Computed values

With r2SCAN+rVV10, we obtain for the band of the skeletal bend at CH bonded to two C and Ru (mixed with the skeletal bend at Ru bonded to five C and three Rh; bend of CH bonded to two C and Ru; the higher in wavenumber of 2 such; 2 modes per cell) at the reacting site after the step RuCp2 → Ru(C5H5)* + C5H5* on bare rhodium (111) substrate (slab model with a cell area of 1.0 nm²) (remark: such values missed their lab check in r2SCAN+rVV10; the product may have lower forms) a harmonic wavenumber (intensity-weighted mean) of 826 cm-1.
Calculations on a pair made of the O vacancy and Cl substituting for O (V$_\text{O}$–Cl$_\text{O}$) in monoclinic zirconium oxide [P2$_1$/c] (charge 0, spin 1/2, on the O site with 3 Zr at a mean 2.09 Å and the O site with 3 Zr at a mean 2.09 Å, about C1 symmetry, nucleus: Zr with 7 O at 2.07 to 2.27 Å, 3.09 Å from the atom with the most spin) with HSE06 yield a net spin on the atom (in its Voronoi cell) of 0.179 electrons, a net s spin on the atom (in its PAW sphere) of 0.011 electrons, a net p spin on the atom (in its PAW sphere) of 0.001 electrons, a net d spin on the atom (in its PAW sphere) of 0.118 electrons and a net f spin on the atom (in its PAW sphere) of 0.001 electrons.
Calculations on Ni substituting for Zn (Ni$_\text{Zn}$) in zincite (zinc(II) oxide) (charge 0, spin 1, about Cs symmetry, nucleus: Ni with 4 O at 1.96 to 1.99 Å, part of the defect and with the most spin) with DD-PBE0 on HSE06 geometries (remark: transition-metal guests' couplings missed their lab check; the orbital term is left out, and may be large) yield an axial ⁶¹Ni hyperfine coupling b (A∥ = a + 2b) of 11.3 MHz.
Calculations on Cs adatom on a free-standing 1T-TiS$_2$ monolayer containing a single top-layer S vacancy with rev-vdW-DF2 on r2SCAN+rVV10 geometries (remark: not checked against measurements) yield a barrier to pass through the sheet from where it lands (from above) of 5.90 eV and a barrier to pass through the sheet from where it lands (from below) of 5.79 eV.
With r2SCAN, we obtain for Zn substituting for Ge (Zn$_\text{Ge}$) in rutile germanium oxide [P4$_2$/mnm] (spin magnetic moments of 1 and 0 μB in charge states -1 and -2, respectively) (remark: such barriers missed their lab check, and real ones can be far lower) a classical capture barrier from the configuration-coordinate curves (electron capture at charge -1) of 0.53 eV, a Marcus capture barrier (electron capture at charge -1) of 0.72 eV and a Marcus capture barrier (hole capture at charge -2) of 0.00 eV.
Calculations on the decomposition of chemisorbed or physisorbed CH$_3$OH to surface-bound CH$_3$O and H on Hf/N-terminated HfN(100) with optB88-vdW//rev-vdW-DF2 (remark: not checked against measurements) yield a reaction energy (each species adsorbed separately) of -1.56 eV.
With r2SCAN+rVV10, we obtain for the band of the antisymmetric C-H stretch of CH3 bonded to N (the higher in wavenumber of 2 such; 5 modes per cell) at the reacting site after the step Hf-O-H* + Hf(NMe2)4 → Hf-O-Hf(NMe2)3* + HNMe2 (earlier: HfCl4 binds at O-H and loses Cl as HCl, then H2O replaces the grafted group's Cl with OH, releasing HCl (three times)) on (101) surface of α-cristobalite SiO$_2$ with 4.9 Q³ silanols/nm² (slab model with a cell area of 1.6 nm²) (remark: such values missed their lab check in r2SCAN+rVV10; the product may have lower forms) a harmonic wavenumber of the band's lowest mode of 3058 cm-1 and a harmonic wavenumber of the band's highest mode of 3094 cm-1.
With r2SCAN, we obtain for migration of the Si vacancy in iridium monosilicide [Pnma] (matrix self-diffusion, conventional cell b < a < c, Δμ$_i$ ≤ 0 and vacancy E$_f$ ≥ 0 as the only bounds on the rich limits, no limits from other compounds) (remark: this method missed its lab check; diffusion in real samples may be far faster) an activation energy of diffusion with equilibrium vacancies (Ir-rich) of 3.24 eV and an activation energy of diffusion with equilibrium vacancies (Si-rich) of 4.71 eV.
Calculations on zirconium mononitride [Fm$\bar{3}$m] (stretched along [111] with all other stress components relaxed to a constant 2 GPa hydrostatic tension, stress and strain in excess of their hydrostatic values) with RPBE (remark: not checked against measurements; in r2SCAN an instability sets in before the peak) yield an ideal tensile strength (first peak of the true stress) of 79.4 GPa and an engineering tensile strain at the peak stress of 42.5 %.
With PBEsol, we obtain for O diffusion along the Ir(111)/Ta-terminated WC-type TaN(0001) coincidence interface (16:13 coincidence cell, rotation angle 13.9°, TaN strained by 2.7% and 2.7%) (remark: the same calculation in r2SCAN missed its lab check; an idealized interface) a migration barrier of the interstitial O (along [-101]) of 2.69 eV and a migration barrier of the interstitial O (along [1-21]) of 2.69 eV.
Calculations on the ligand transfer Cl* + SiI(CH3)3 → I* + SiCl(CH3)3, which hands I to a top Hf atom (originally bonded to 4 O and 3 Cl) on chlorinated m-HfO$_2$($\bar{1}$11) with 9.2 Cl/nm² (in-plane supercell area: 1.31 nm2) with r2SCAN+rVV10 (remark: not checked against measurements; a far lower form of the product probably exists; includes a rearrangement after desorption; includes the strain of a crowded layer) yield a desorption energy of the gaseous product of -1.53 eV.
Calculations on the reaction Zr(CH3C(CH2)CH3)I3* → ZrI3* + CH3C(CH2)CH3* on Al-terminated D023-ZrAl3(110) with RPBE//rev-vdW-DF2 (remark: only an estimate, as no saddle converged) yield an activation barrier from the adsorbed reactant of 0.47 eV.
Calculations on Sc diffusion via vacancies in dipalladium silicide [P$\bar{6}$2m] (substitutional on the Pd site, paired with a Pd vacancy, chemical potentials limited by the elemental phases or spontaneous vacancy formation, competing compounds neglected) with PBEsol on r2SCAN geometries (remark: the same calculation in r2SCAN missed its lab check; diffusion in real samples may be far faster) yield an activation energy of diffusion with equilibrium vacancies (Pd-rich) of 2.97 eV and an activation energy of diffusion with equilibrium vacancies (Si-rich) of 1.82 eV.
With ωB97M-V/C-PCM//B3LYP-D4 with no outer waters, we obtain for the displacement of one H$_2$O from [Au(CH$_3$N$_5$)(OH)(H$_2$O)$_2$]²⁺(aq) by CH$_2$N$_5$⁻(aq) to form [Au(CH$_3$N$_5$)$_2$(OH)$_2$]⁺(aq) (ligand, in any protonation state: 5-aminotetrazolate) (remark: the same calculation in ωB97M-V/SMD missed its lab check) a log10 of the binding constant at 25 °C of 32.1.
With r2SCAN, we obtain for Cu substituting for Al (Cu$_\text{Al}$) in zinc-blende aluminium arsenide (lowest-energy configuration for each charge state) (remark: not checked against measurements) a transition level above valence band (-1/-2) of 0.97 eV, a pressure coefficient of the transition level's height above the valence band (-1/-2) of 8 meV/GPa and a pressure coefficient of the transition level's depth below the conduction band (-1/-2) of -28 meV/GPa.
With ωB97M-V/SMD//B3LYP-D4, we obtain for the second intermediate in the aqueous cleavage of the Si-N bond of Si(NHSiH3)(OH)2-NHSiH3 (a cluster model of silicon nitride) by HO2⁻ (keeping its O-O bond) (3 further explicit waters, etchant at 1 mol/L, associative path; at this point: adduct) a Si-N Wiberg bond order (bond to the leaving group) of 0.34, an intrinsic atomic orbital charge on the central Si of 1.79 e and an intrinsic atomic orbital charge on the leaving N of -0.94 e.
Calculations on a Ga vacancy with added 2 H (charge +2; spin moment 1 μB; 2.3 Å into the amorphous InGaZnO4 from the interface; nearest its centre are O at 1.7 Å, O at 2.0 Å and H at 2.3 Å) in a stack of amorphous HfO2 on amorphous InGaZnO4 with PBEsol on HSE06 geometries (remark: atoms' shifts narrowly missed their lab check; one small model of the interface; includes a wider rearrangement of the stack; atoms move off their sites) yield an initial-state In 3d binding-energy shift caused by the defect (one atom 4.0 Å from the defect's centre) of 0.07 eV, an initial-state Ga 2p binding-energy shift caused by the defect (one atom 4.0 Å from the defect's centre) of 0.16 eV, an initial-state Ga 2p binding-energy shift caused by the defect (one atom 4.3 Å from the defect's centre) of 0.26 eV, an initial-state O 1s binding-energy shift caused by the defect (one atom 5.0 Å from the defect's centre) of 0.30 eV, an initial-state Hf 4f binding-energy shift caused by the defect (one atom 5.2 Å from the defect's centre) of 0.15 eV and an initial-state O 1s binding-energy shift caused by the defect (one atom 5.6 Å from the defect's centre) of 0.02 eV.
Calculations on a Hf atom (bonded to 6 O at 1.99 to 2.31 Å; 5.5 Å from the defect's centre; 1.4 Å into the orthorhombic Hf0.5Zr0.5O2 from the interface) at an O vacancy with added 2 H (charge +4; 0.4 Å into the amorphous SiO2 from the interface) in a stack of orthorhombic Hf0.5Zr0.5O2(100) on amorphous SiO2 with r2SCAN ΔSCF on HSE06 geometries (remark: atoms' shifts narrowly missed their lab check; one small model of the interface; the alloy is an ordered stand-in; the passivant doesn't stay bonded at the defect; the frozen core made Hf's shifts 21% too large in test molecules) yield a core-level Hf 4f binding-energy shift (relative to the mean line inside the orthorhombic Hf0.5Zr0.5O2 without the defect) of 0.85 eV.
Calculations on the reaction Co(PF3)* → Co* + PF3* on Co/Si-terminated CoSi2(110) with r2SCAN+rVV10//rev-vdW-DF2 (remark: the same calculation in rev-vdW-DF2 missed its lab check) yield an activation barrier from the adsorbed reactant of 0.90 eV.
With TASK on r2SCAN geometries, we obtain for ZnSe (F-43m) at a substitutional Na doping level of 6.9×10²⁰ cm⁻³ (Zn-site dopant fraction x = 3.12%) (periodic charge-neutral doping, pristine r2SCAN lattice constants, SOC not included) (remark: not checked against measurements) a Fermi level below the valence band edge of 0.125 eV and a Fermi level below the conduction band edge of 2.966 eV.
Calculations on the aqueous-phase hydrolysis of the Si-O linkage by H$_3$O⁺ in the Si(OH)$_3$-OSiH$_3$ cluster representing SiO$_2$ (1 M etchant, 4 more waters treated explicitly, associative channel, distinct from the lowest-lying path found) with r2SCAN-D4/SMD//B3LYP-D4 (remark: this method missed its lab check; probably too high, as the hydronium must stay beside the bond) yield a Gibbs energy barrier at 25 °C (largest rise from the reactants or any minimum reached first) of 84.8 kJ/mol.
With r2SCAN, we obtain for a pair made of Ti substituting for Al and S substituting for N (Ti$_\text{Al}$–S$_\text{N}$) in wurtzite aluminium nitride [P6$_3$mc] (lowest-energy configuration for each charge state) (remark: the pair may not be bound; not checked against measurements) a lowest principal value of the elastic dipole (positive if it expands the crystal) (charge +2, Fermi level at the valence band top) of 16.6 eV, a middle principal value of the elastic dipole (positive if it expands the crystal) (charge +2, Fermi level at the valence band top) of 16.6 eV and a highest principal value of the elastic dipole (positive if it expands the crystal) (charge +2, Fermi level at the valence band top) of 25.0 eV.
With r2SCAN, we obtain for an O atom (bonded to 1 In, 1 Ga and 1 Zn; 3.35 Å from the defect) at an O vacancy (charge +2; the missing O was bonded to 1 In, 1 Ga and 1 Zn; nearest metals Ga at 2.4 Å, Zn at 2.6 Å, In at 2.6 Å, Ga at 2.8 Å and Ga at 2.9 Å) in amorphous In-Ga-Zn oxide (In:Ga:Zn = 1:4:1) (remark: not checked against measurements; a learned potential made the glass; without the cell's charged background, about 0.2 eV higher per unit of positive charge; with the core hole its sign may differ) an initial-state O 1s binding-energy shift (relative to its element's mean in the defect-free film) of -0.37 eV and an initial-state O 1s binding-energy shift (relative to the same atom without the defect) of 0.24 eV.
Calculations on the surface reaction H$_2$O(ads) + F(ads) → HF(ads) + OH(ads) on Ir(100) with harmonic transition-state theory on RPBE//rev-vdW-DF2 (remark: a lower minimum lies just before the saddle) yield a log10 of the forward rate constant in s⁻¹ (200 °C, per site at unit coverages) of 12.3, a log10 of the forward rate constant in s⁻¹ (300 °C, per site at unit coverages) of 12.0 and a log10 of the forward rate constant in s⁻¹ (400 °C, per site at unit coverages) of 11.8.
Calculations on the gas-phase protolysis Rh(EtCp)(chd) + N2H4 → Rh(NH2NH)(chd) + EtCpH (EtCpH: 1-ethylcyclopentadiene, chd: 1,3-cyclohexadiene) with transition-state theory with Eckart tunneling on PW6B95-D3(BJ)//ωB97X-D3(BJ) (remark: the same calculation in ωB97M-V missed its lab check on rates) yield a log10 of the rate constant in cm³ molecule⁻¹ s⁻¹ (100 °C, high-pressure limit) of -37.6, a log10 of the rate constant in cm³ molecule⁻¹ s⁻¹ (200 °C, high-pressure limit) of -32.7, a log10 of the rate constant in cm³ molecule⁻¹ s⁻¹ (300 °C, high-pressure limit) of -29.5 and a log10 of the rate constant in cm³ molecule⁻¹ s⁻¹ (400 °C, high-pressure limit) of -27.2.
Calculations on TaS3 [C2/m] (r2SCAN structure, axes b < c < a) with PBEsol (remark: without dispersion, so weakly bound layers or chains may lie too far apart) yield a product ρλ of resistivity and mean free path (constant mean free path, from the conductivity's mean over directions) of 68.9 ×10⁻¹⁶ Ω m².
With r2SCAN+rVV10 + harmonic transition-state theory on rescaled r2SCAN geometries and vibrations, we obtain for interstitial O (O$_\text{i}$) diffusion in molybdenum hemicarbide [Pbcn] (along the fastest direction [001], p(O$_2$) = 1 bar, assuming a dilute solution and no compound formation) (remark: not checked against measurements; the lowest interstitial has a host atom off its site, which may take a high barrier to reach; in the undisturbed crystal it would dissolve less, bind to vacancies more strongly and perhaps move faster; reaching this path from the most stable site may cost more) a log10 of the permeability in atoms/(m s) (800 °C) of 15.8.
Calculations on Sc substituting for Cd (Sc$_\text{Cd}$) in Mg$_3$CdTe$_4$ [P$\bar{4}$3m] (ordered alloy) with r2SCAN+rVV10 yield a Bader charge of the Sc atom (defect charge +1) of 1.72 e.
With r2SCAN+rVV10, we obtain for the reaction Si-O + NH3 → Si-NH2 + H-O of one molecule with one Si-O bond in TiSi$_2$O$_6$ glass (single bond site chosen for a low-lying transition state (Si–O, 1.66 Å), Si attacked with 4 O bonded, O leaving with 1 Si and 1 Ti bonded at 142° to the bond, in the final (product) state) (remark: a learned potential made the glass; other bonds change too) a Bader charge of the attacked Si of 3.22 e, a Bader charge of the leaving O of -1.21 e, a Bader charge of the molecule's N of -1.59 e and a Bader charge of the transferred H of 0.67 e.
With r2SCAN with semicore states, we obtain for a Ga atom (bonded to 4 O at 1.82 to 1.97 Å) in amorphous Ga-Zn oxide (Ga:Zn = 1:1) (defect-free, quenched sample 7) (remark: such values missed their lab check; a learned potential made the glass) a quadrupole coupling C_Q of ⁷¹Ga of 23.9 MHz.
Calculations on SiH$_2$Cl$_2$ + CH$_3$SH → SiH$_2$ClSCH$_3$ + HCl (gas-phase protonolysis) with CCSD(T)//ωB97X-D3(BJ) yield a reaction enthalpy at 298 K of 30.5 kJ/mol.
Calculations on Sc-doped rutile TiO$_2$ with 1 Sc replacing Ti and 1 interstitial Li per 16 formula units (space group P1, lowest-energy configuration sampled, fully relaxed at zero pressure, a ≤ b in the parent rutile frame) with PBEsol (remark: the same calculation in PBEsol on the r2SCAN+rVV10 structure missed its lab check; the rutile cell can't hold a distortion that may lower it) yield an optical permittivity along a of 6.76, an optical permittivity along b of 6.79 and an optical permittivity along c of 8.13.